First-principles data

| Formula | Symmetry | Case | Theory | Remark | Result |
|---|---|---|---|---|---|
| H-terminated Si(001)-(2×1) except at the reaction site | - | reaction Si2Cl6(g) → Si2Cl5* + Cl* (dissociative adsorption) at neighbouring atoms of two dimers in one row (bare Si and bare Si), cell cross-section 2.36 nm² parallel to the surface | RPBE//r2SCAN+rVV10 | r2SCAN+rVV10 missed its lab check on barriers | activation barrier (from the adsorbed state) 0.33 eV; transition-state energy (relative to the separated reactants) 0.90 eV; reverse barrier 2.45 eV; overall barrier (largest rise from any state to a later one) 0.90 eV |
| aminated monoclinic HfO2(001), with 3.8 bridging NH2 and 3.8 bridging OH per nm² | - | surface Hf atom (bonded to 6 O and N, and to F of the adsorbate; 1.5 Å below the adsorbate-free surface's top heavy atom) beside intact adsorbed BF3, coverage 0.95 per nm² | HSE06 ΔSCF on r2SCAN+rVV10 geometries | its lab check passed, but had no case like this; the surface is metastable, as it has a lower form; its calibration, in a metal, may not carry over; less sure for a transition metal in a compound | core-level Hf 4f7/2 binding energy (from the vacuum level of the adsorbate-free surface, calibrated to one measured line) 21.18 eV |
| amorphous In-Ga oxide (In:Ga = 2:1) | - | In atom (bonded to 6 O at 2.13 to 2.37 Å), defect-free, quenched sample 5 | HSE06 on r2SCAN geometries | such values missed their lab check, which had only other elements; a learned potential made the glass | quadrupole coupling C_Q of ¹¹⁵In 231 MHz |
| α-cristobalite SiO₂(101) surface with 4.9 single silanol groups per nm² | - | band of the torsion of OH bonded to Hf (one mode per cell) at the reacting site after the step O-HfCl(OH)2* + H2O → O-Hf(OH)3* + HCl (earlier: HfCl4 binds at O-H and loses Cl as HCl, then H2O replaces the grafted group's Cl with OH, releasing HCl (twice)), cell covering 1.6 square nanometres | PBEsol | not checked against measurements; the product may have lower forms; less sure, as it couples to atoms that were held | infrared intensity (per cell, field normal to the surface) 15 km/mol |
| glassy In₂O₃ | - | 72 In atoms, pristine, quenched model 7 | r2SCAN | such values missed their lab check, which had only other elements; a learned potential made the glass | mean size of the quadrupole coupling C_Q of ¹¹⁵In (over all) 203 MHz; mean size of the quadrupole coupling C_Q of ¹¹⁵In (over the 6 bonded to 4 O) 250 MHz; mean size of the quadrupole coupling C_Q of ¹¹⁵In (over the 32 bonded to 5 O) 226 MHz; mean size of the quadrupole coupling C_Q of ¹¹⁵In (over the 34 bonded to 6 O) 174 MHz |
| initially bare GaN(10-10), after replacing 2 N by 3 O at 3.0 places per nm² | - | simulation cell with a 0.99 nm² cross-section parallel to the surface | r2SCAN+rVV10 | - | shift of the vacuum level from the unmodified surface (against the potential deep in the slab) 1.43 eV |
| NH₂- and H-covered AlN(101̄0), each outermost Al bearing one NH₂ and each outermost N one H | - | reaction N-AlMe(OiPr)* + N2H4 → N-Al(OiPr)(NHNH2)* + CH4 (co-reactant's ligand exchange; following N-H* + AlMe2(OiPr) → N-AlMe(OiPr)* + CH4; the grafted Al is bonded to one N and one NH2 of the surface), cell cross-section 0.93 nm² parallel to the surface | HSE06-D3(BJ)//r2SCAN+rVV10 | r2SCAN+rVV10 missed its lab check on barriers; a higher saddle may lie on the way; a lower path may exist | activation barrier (from the adsorbed state) 1.73 eV; transition-state energy (relative to the separated reactants) 1.16 eV; reverse barrier (from the adsorbed products) 1.84 eV; overall barrier (largest rise from any state to a later one, desorption included) 1.73 eV |
| ZnEt2 adsorbed on hydroxylated α-Al2O3(1-102), with 4.1 terminal OH and 4.1 bridging OH per nm² | - | molecular adsorbate, areal density 0.82 nm⁻² | r2SCAN+rVV10 | - | deformation energy of the surface 1.38 eV; deformation energy of the adsorbate 1.83 eV; interaction energy of the deformed adsorbate and surface -4.67 eV; nonlocal dispersion term of the adsorption energy -0.56 eV |
| Al₂Lu | Fd3̄m, no. 227 | lutetium vacancy defect adjacent to a nitrogen interstitial defect | RPBE + defect scattering theory | not checked against measurements | residual resistivity in the dilute limit 45.4 μΩ cm per at.% |
| 4H-silicon carbide | - | phosphorus substitutional on silicon adjacent to a magnesium substitutional on silicon, 4H polytype, charge +1, spin 1, on the quasi-cubic site of Si and the quasi-cubic site of Si, about C1 symmetry, nucleus: C with 3 Si at 1.85 to 1.87 Å and 1 Mg at 2.14 Å, 3.5 Å from the atom with the most spin | DD-PBE0 on HSE06 geometries | - | isotropic ¹³C hyperfine coupling a 15.7 MHz; axial ¹³C hyperfine coupling b (A∥ = a + 2b) 20.8 MHz; net spin on the atom (in its Voronoi cell) 0.441 electrons |
| clean Mo(110) | - | surface Mo atom (bonded to 10 Mo, and to Cl and W of the adsorbate; level with the adsorbate-free surface's top heavy atom; one of 2 alike) beside intact adsorbed WCl5, surface concentration Γ = 0.89 nm⁻² | PBEsol ΔSCF on r2SCAN+rVV10 geometries | its lab check passed, but had no case like this; at best metastable, as a reacted form is lower | core-level Mo 3d5/2 binding energy (from the Fermi level, calibrated to one measured line) 227.60 eV; core-level Mo 3d5/2 binding-energy shift (relative to the substrate's own line) -0.30 eV |
| rutile TiO2 | P42/mnm | Ag on Ti's site, charge -2, spin 1/2, about C2h symmetry, nucleus: Ti with 6 O at 1.87 to 2.05 Å, 3.49 Å from the atom with the most spin, mean of 2 alike | DD-PBE0 on HSE06 geometries | - | net spin on the atom (in its Voronoi cell) 0.014 electrons |
| cubic diamond (carbon) | - | substitutional tungsten, charge -1, spin 1/2, about D2d symmetry, nucleus: C with 4 C at 1.50 to 1.56 Å, 2.6 Å from the atom with the most spin, mean of 8 alike | HSE06 | - | isotropic ¹³C hyperfine coupling a 11.6 MHz; axial ¹³C hyperfine coupling b (A∥ = a + 2b) 1.28 MHz; net spin on the atom (in its Voronoi cell) 0.009 electrons; net s spin on the atom (in its PAW sphere) 0.002 electrons; net p spin on the atom (in its PAW sphere) 0.004 electrons |
| the aqueous cleavage of the Si-O bond of Si(CH3)F2-OSiH3 (a cluster model of a low-k organosilicate) by water (helped by H3PO4) | - | 3 further explicit waters, etchant at 1 mol/L, associative path | LC-ωPBE-D3(BJ)/SMD//B3LYP-D4 | this method missed its lab check; in ωB97M-V/SMD it lies below a neighboring minimum, so is no barrier from that side | Gibbs energy of the second transition state relative to the separated reactants (H transfer, 25 °C) 53.2 kJ/mol |
| PtAl2 | Fm-3m | dissolved Co, rich limits set by the pure elements or spontaneous vacancies, ignoring other compounds | RPBE on r2SCAN geometries | the same calculation in r2SCAN missed its lab check | equilibrium activation energy of diffusion by Al vacancies, from its most stable site (Pt-rich) 1.66 eV; equilibrium activation energy of diffusion by Al vacancies, from its most stable site (Al-rich) 5.37 eV |
| monoclinic gallium(III) oxide | - | lithium substitutional on gallium adjacent to an iron substitutional on gallium, charge -1, spin 2, on the Ga site with 4 O at a mean 1.84 Å and the Ga site with 6 O at a mean 2.00 Å, about C1 symmetry | PBEsol on HSE06 geometries | - | net spin on all the Fe atoms 3.12 electrons; net spin on all the Ga atoms 0.05 electrons; net spin on all the Li atoms 0.01 electrons; net spin on all the O atoms 0.82 electrons |
| monoclinic zirconium dioxide | P2₁/c, no. 14 | tungsten substitutional on zirconium, charge -1, spin 3/2, about C1 symmetry, nucleus: Zr with 7 O at 2.05 to 2.27 Å, 3.18 Å from the atom with the most spin | HSE06 | hardly checked against measurements for such a metal; the isotropic part lacks core polarization | axial ⁹¹Zr hyperfine coupling b (A∥ = a + 2b) -0.23 MHz |
| cubic boron nitride | - | carbon substitutional on nitrogen adjacent to a carbon substitutional on boron, charge +1, spin 1/2, about Cs symmetry, nucleus: B with 3 N at 1.53 to 1.54 Å and 1 C at 1.72 Å, 1.72 Å from the atom with the most spin | DD-PBE0 on HSE06 geometries | - | isotropic ¹¹B hyperfine coupling a 4.04 MHz; axial ¹¹B hyperfine coupling b (A∥ = a + 2b) 11.6 MHz; quadrupole coupling eQVzz/h of ¹¹B 0.91 MHz; net spin on the atom (in its Voronoi cell) 0.097 electrons |
| a-GaZnO (Ga:Zn = 1:5) | - | Zn atom (bonded to 4 O; to 5 O without the defect; 3.92 Å from the defect) at an O vacancy (charge 0; the missing O was bonded to 2 Ga and 1 Zn; nearest metals Ga at 1.5 Å, Ga at 1.5 Å, Zn at 2.1 Å, Zn at 3.0 Å and Zn at 3.4 Å) | LAK on r2SCAN geometries | such values missed their lab check; a learned potential made the glass | quadrupole coupling C_Q of ⁶⁷Zn -33.7 MHz |
| amorphous InGaZnO₄ with a surface OH density of 6.9 nm⁻² | - | band of the bend of OH bonded to Ga and W (the lower in wavenumber of 2 such; one mode per cell) at the reacting site before the step O-WF5* + H2O → O-WF4(OH)* + HF (earlier: WF6 binds at O-H and loses F as HF), cell covering 1.2 square nanometres | rev-vdW-DF2 | such values missed their lab check in r2SCAN+rVV10; one small patch, and a learned potential made the glass | harmonic wavenumber 661 cm-1 |
| heavily doped InGaZnO₄ (R3m) in which 3.1×10²¹ antimony atoms per cm³ replace 25% of the gallium atoms | - | gallium and zinc occupying different crystal layers, neutral dopant superlattice, r2SCAN cell parameters of the undoped host, site symmetry m (Cs), SOC excluded | LAK on r2SCAN geometries | not checked against measurements | calculated mean energy of the impurity band in the gap (above the valence band edge) 0.18 eV; calculated bottom of the impurity band in the gap (above the valence band edge) 0.03 eV; calculated top of the impurity band in the gap (above the valence band edge) 0.25 eV; filling of the impurity band in the gap 100 %; share on Sb of the impurity band in the gap 25 %; share on Sb's neighbors of the impurity band in the gap 44 % |
| the reaction Ir(MeCp)(chd)* → Ir(chd)* + (MeCp)* on Ir(211) precovered with 7.7 O per nm² | - | 1.82 nm² cell, chd: 1,3-cyclohexadiene | rev-vdW-DF2 | this method missed its lab check on clean surfaces' barriers; it binds differently on the clean surface | energy of the transition state less that on the clean surface, both relative to the gas 1.73 eV |
| dangling bond of O3≡Si• type near the SiO₂/Si₀.₇₅Ge₀.₂₅(001) interface (Si₀.₇₅Ge₀.₂₅ strained to Si) | - | 3.6 Å into the amorphous SiO2 from interface 2, total charge 0, reaction: Si• + NH3 → Si-NH2 + H | LC-ωPBE + transition-state theory with a kT/h prefactor | one path at one site in one model; the bonds that change differ from those named; more than one step, with one saddle converged; the products have a lower arrangement; not checked against measurements | log10 of the zero-point-corrected reverse rate per second (at 125 °C) 7.5; log10 of the zero-point-corrected reverse rate per second (at 400 °C) 9.9 |
| N₂O on acac-precovered Ru(0001) (2.5 acac/nm²) | - | 1.59 nm² cell, acac: acetylacetonate | r2SCAN+rVV10//rev-vdW-DF2 | the same calculation in rev-vdW-DF2 missed its lab check on clean surfaces | adsorption energy (negative if bound) -1.66 eV |